When the reaction Si-H* + HfCp(NMe2)3 → Si-Hf(C5H5)(NMe2)2* + HNMe2 (HfCp(NMe2)3 = (cyclopentadienyl)tris(dimethylamido)hafnium) on H-terminated Si₀.₅Ge₀.₅(100)-(2×1) (one H per dimer atom) (1.22 nm² cell) is calculated with HSE06-D3(BJ)//r2SCAN+rVV10 (remark: r2SCAN+rVV10 missed its lab check on barriers; one random arrangement of the alloy), the activation barrier (from the adsorbed state) is 0.54 eV and the transition-state energy (relative to the separated reactants) is -0.29 eV.

When the reaction O-H* + HfCpCl3 → O-HfCl3* + CpH (HfCpCl3 = trichloro(cyclopentadienyl)hafnium) on disordered RuO₂ layer on Ru(0001), with 3.8 OH per nm² (a model of ruthenium's native oxide) (1.57 nm² cell) is calculated with rev-vdW-DF2//r2SCAN+rVV10 (remark: r2SCAN+rVV10 missed its lab check on barriers; a structure isn't fully relaxed; includes a change of the surface's moments; its electronic state is in doubt; one patch of a glass that a learned potential made), the activation barrier (from the adsorbed state) is 1.04 eV.

When the reaction Ru(dmpd)* + H2 → RuH(dmpd)* + H* (with that H on an atom that held the fragment) on amorphous WO3 with 4.1 OH per nm² (a model of tungsten's native oxide), carrying the product of O-H* + Ru(dmpd)2 → O-Ru(dmpd)* + Hdmpd (1.46 nm² cell) is calculated with rev-vdW-DF2//r2SCAN+rVV10 (remark: not checked against measurements; an unconfirmed saddle; one patch of a glass that a learned potential made; the path was followed in a higher electronic state; the precursor's own reaction is doubtful), the activation barrier (from the adsorbed state) is 1.47 eV and the transition-state energy (relative to the separated reactants) is 1.02 eV.

When the reaction Ru(C5H5)* + H2 → RuH* + CpH on amorphous Al2O3 with 7.2 OH per nm², carrying the product of O-H* + RuCp2 → O-Ru(C5H5)* + CpH (1.11 nm² cell) is calculated with optB88-vdW//r2SCAN+rVV10 (remark: not checked against measurements; a bond of the adsorbed molecule is much longer than in the gas; a lower path may exist; one patch of a glass that a learned potential made; the slab has a lower form), the activation barrier (from the adsorbed state) is 1.22 eV.

We ran rev-vdW-DF2//r2SCAN+rVV10 on the reaction Ru(dmpd)* + H2 → RuH(dmpd)* + H* (with that H on an atom that held the fragment) on amorphous HfO2 with 6.7 OH per nm², carrying the product of O-H* + Ru(dmpd)2 → O-Ru(dmpd)* + Hdmpd (1.19 nm² cell) (remark: not checked against measurements; one patch of a glass that a learned potential made; the precursor's own reaction is doubtful) and found that its activation barrier (from the adsorbed state) is 0.93 eV and its transition-state energy (relative to the separated reactants) is 0.59 eV.

We ran rev-vdW-DF2//r2SCAN+rVV10 on the reaction [C6H6N]* + Mo(CO)6 → [C6H6N]Mo(CO)5* + CO at a full inhibitor layer of aniline (bound by aniline → C6H6N* + ½ H2; 4.5 per nm²), less one molecule per cell, on clean TiN(100) surface (1.78 nm² cell) (remark: not checked against measurements; its electronic state is in doubt) and found that its activation barrier (from the adsorbed state) is 1.64 eV.

We ran rev-vdW-DF2//r2SCAN+rVV10 on the reaction Si-H* + MoCl5 → Si-Cl* + MoHCl4 on (2×1)-reconstructed Si(100) with each dimer capped by one OH and one H (OH groups all on the same side of the row) (1.18 nm² cell) (remark: r2SCAN+rVV10 missed its lab check on barriers; a lower path may exist; a lower, reacted state exists; includes a surface proton's move) and found that its activation barrier (from the adsorbed state) is 1.29 eV.

When the reaction Mo(CO)2(NO)* + H2 → Mo(CO)(NO)(H2)* + CO on β-Si3N4(0001) with 6.0 OH and 6.0 NH per nm², carrying the product of O-H* + Mo(MeCp)(CO)2(NO) → O-Mo(CO)2(NO)* + MeCpH (1.50 nm² cell) is calculated with HSE06-D3(BJ)//r2SCAN+rVV10 (remark: not checked against measurements; a higher saddle may lie on the way; the precursor's own reaction is doubtful; the saddle may be that of another motion; the slab has a lower form), the activation barrier (from the adsorbed state) is 1.21 eV and the transition-state energy (relative to the separated reactants) is 0.94 eV.